First-principles data

With DFT-PBEsol, we obtain for triclinic Cr2GeS5SeV (P1) a mean distance from S to its 4 nearest neighbours of 2.415 Å. With DFT-PBEsol, we obtain for Cd4SeS3 (Amm2) a mean distance from S to its 4 nearest neighbours of 2.538 Å. Calculations on orthorhombic Mg6S5SeTe2Zn2 (Fmm2) with DFT-HSE06 yield a mean distance from S to its 4 nearest neighbours of 2.458 Å. With DFT-r2SCAN, we obtain for monoclinic Cd4S3SeTe6Zn6 (Cm) a mean distance from S to its 4 nearest neighbours of 2.518 Å and a mean distance from Se to its 4 nearest neighbours of 2.607 Å. Calculations on monoclinic Ag2Ga2OS3 (C2) with DFT-HSE06 yield a mean distance from S to its 4 nearest neighbours of 2.424 Å and a mean distance from O to its 4 nearest neighbours of 2.190 Å. With DFT-r2SCAN, we obtain for triclinic Al2Cu2SSe2Te (P1) a mean distance from S to its 4 nearest neighbours of 2.298 Å. With DFT-HSE06, we obtain for Os2Sb2TeS (P-1) a mean distance from S to its 4 nearest neighbours of 2.491 Å. With DFT-PBEsol, we obtain for orthorhombic AgAsGa2SSe (C222_1) a mean distance from S to its 4 nearest neighbours of 2.405 Å.